Crystal & Symmetry & System & Functional & Remark & Result \\
\hline
trigonal Mo$_3$TaS$_3$Se$_5$ & P3m1 & Se$_{Mo}$ (q = 0) (site 2 of 3), 36-atom cell & r2SCAN+rVV10 & - & N(E) within ~0.4 eV of E$_F$ 0.293 states/eV per atom \\
tetragonal ScGeNbO$_6$ & P4$_2$nm & Va$_{Ge}$ (q = 0), 36-atom cell, from the pure elements & r2SCAN & - & E$_f$ 11.32 eV \\
hexagonal niobium sulfide Nb$_3$S$_4$ & P6$_3$/m & Rh$_{Nb}$, 1 in 12 & BEEF-vdW & doubtful: it includes the strain energy of another functional's geometry & substitutional energy 2.15 eV \\
NiV2O6 & Amm2 & N substituting for O (2-fold site), 16.7% N & LDA & - & net spin magnetic moment per cell 3 μB; maximum site-projected spin moment 1.607 μB \\
orthorhombic lanthanum telluride La$_4$Te$_7$ & Cmm2 & Va$_{La}$ (q = 0), 33-atom cell & r2SCAN & - & average outward displacement of the defect's nearest neighbors -0.004 Å; maximum atomic displacement in the host lattice 0.250 Å \\
Y5Si3 & P63/mcm & - & HSEsol & - & N(E) within ~0.4 eV of E$_F$ 0.433 states/eV per atom \\
orthorhombic Sc$_4$CBiPb & Cmcm & - & PET-OMat-S (machine-learned potential) & - & G$_{Hill}$ 39.45 GPa; aggregate Young's modulus Y (VRH) 99.83 GPa; highest zone-center phonon frequency of the computed cell 541.1 cm-1; formation energy referenced to the I4/mmm phases of Sc$_4$CPb$_2$ and Sc$_4$CBi$_2$ -8.205 meV per atom; ν$_{VRH}$ 0.265; polycrystalline longitudinal sound velocity 4.346 km/s \\
rhombohedral cesium copper arsenide Cs$_5$CuAs$_2$ & R$\bar{3}$m & (10$\bar{1}$0) surface plane, 5.3 Å film & PBEsol & - & surface energy γ 0.21 J/m^2 \\
tetragonal hafnium titanium silicide Hf$_2$TiSi$_2$ & P4/mbm & Va$_{Ti}$ (q = 0), 30-atom cell, from the pure elements & HSE06 & doubtful: it includes the strain energy of another functional's geometry & E$_f$ 3.31 eV \\
trigonal Sb$_4$TeSe$_3$Br$_4$ & P3m1 & - & r2SCAN & doubtful: it includes the strain energy of another functional's geometry & formation energy from the elements -0.50 eV per atom \\
orthorhombic intermetallic CaNb$_2$IrPt & Fmm2 & - & BEEF-vdW & - & N(E) within ~0.4 eV of E$_F$ 0.822 states/eV per atom \\
tetragonal intermetallic FeIr$_3$Ga$_2$ & P4/mmm & (1 0 1) surface plane, 11.4 Å film & PBEsol & - & mean nearest-neighbour (NN) spacing 2.533 Å; z$_{max}$ − z$_{min}$ of the slab's atomic positions 10.30 Å; shortest nearest-neighbor distance 2.473 Å \\
orthorhombic intermetallic SrMgAg & Pnma & (1 0 0) surface plane, 7.7 Å film & vdW-DF-cx & doubtful & N(E) within ~0.2 eV of E$_F$ 0.542 states/eV per atom \\
Mg2ZnV2O8 & C2/m & - & SOGGA11 & doubtful & electron effective mass 5.11 m₀ \\
cubic intermetallic MgPdAuZn & F$\bar{4}$3m & (1 1 0) surface plane, 13.3 Å film & rMS-RPBEl & - & N(E) within ~0.2 eV of E$_F$ 0.394 states/eV per atom \\
tetragonal intermetallic ScAg$_2$Zn & P4mm & (1 1 0) surface plane, 11.7 Å film & N12 & - & N(E) within ~0.2 eV of E$_F$ 0.666 states/eV per atom \\
orthorhombic calcium titanium nitride CaTiN$_2$ & Pmmn & (1 0 0) surface plane, 3.6 Å film & mTASK & doubtful & computed bandgap 2.81 eV \\
orthorhombic RhAsTe & Pca2$_1$ & - & PBEsol & - & directionally averaged hole effective mass (harmonic mean) 0.276 m₀; G$_{Hill}$ 80.12 GPa; aggregate Young's modulus Y (VRH) 200.7 GPa; ν$_{VRH}$ 0.253; polycrystalline longitudinal sound velocity 5.277 km/s \\
rutile VO$_2$ & P4$_2$/mnm & - & PBEsol & - & N(E) within ~0.4 eV of E$_F$ 0.546 states/eV per atom; spin polarization near E$_F$ 68.40 %; maximum site-projected spin moment 0.861 μB \\
tetragonal intermetallic FeRh$_4$ & I4/mmm & N$_{i}$ (q = 0), 25-atom cell & PBEsol & not the ground state & N(E) within ~0.4 eV of E$_F$ 1.253 states/eV per atom; spin polarization near E$_F$ 3.01 %; net spin magnetic moment per cell 11.49 μB; maximum site-projected spin moment 2.444 μB \\
monoclinic tantalum telluride Ta$_2$Te$_3$ & P2$_1$/m & two-dimensional structure, 2 layers & r2SCAN+D3(BJ)+SOC & - & N(E) within ~0.2 eV of E$_F$ 0.303 states/eV per atom \\
orthorhombic Ga$_6$PSb$_5$ & Pmm2 & Sb$_{i}$ (q = 0), 24-atom cell & r2SCAN & - & computed ε(lowest unoccupied) − ε(highest occupied) 0.000 eV \\
rhombohedral intermetallic Co$_3$Al$_4$ & R3m & (11$\bar{2}$0) surface plane, 4.1 Å film & HSE06 & - & net magnetic moment μ 0.79 Bohr magnetons per atom \\
calcium chloride CaCl$_2$ & - & slab model of the (101) surface, about 14 Å thick, with F for the outermost Cl & HSE06 & - & computed bandgap 5.94 eV \\
orthorhombic lanthanum chromium sulfide LaCrS$_3$ & Pnma & (0 1 0) surface plane, 3.8 Å film & HSE06 & - & computed bandgap 1.00 eV \\
tetragonal protactinium chloride PaCl$_4$ & I4$_1$/amd & (0 0 1) surface plane, 13.1 Å film & mTASK & - & net magnetic moment μ 0.20 Bohr magnetons per atom \\
orthorhombic sodium calcium tantalum oxide Na$_3$Ca$_2$TaO$_6$ & Fddd & Cu$_{i}$ (q = 0), 24-atom cell & HSE06 & - & computed largest eigenvalue gap in the neighborhood of the Fermi level 4.451 eV; computed ε(lowest unoccupied) − ε(highest occupied) 0.000 eV \\
monoclinic PbGe$_3$Si$_{14}$C$_2$ & Pm & - & r2SCAN & - & average bond length from Ge to its 4 closest atoms 2.323 Å; average bond length from Pb to its 4 closest atoms 2.548 Å \\
rhombohedral ordered Si$_{0.5}$Ge$_{0.5}$SbSe$_3$ & R3 & - & r2SCAN+D3(BJ) & - & electron effective mass 0.16 m₀ \\
orthorhombic intermetallic TiRh$_2$Au$_6$ & Immm & - & r2SCAN & - & N(E) within ~0.4 eV of E$_F$ 0.494 states/eV per atom \\
tetragonal intermetallic Y$_2$NiIn & P4/mmm & - & PBEsol & - & computed bandgap 0.00 eV \\
Mg2Rh5CoB2 & P4/mbm & neutral Co vacancy, 40-atom cell, from the pure elements & r2SCAN & - & E$_f$ 1.29 eV \\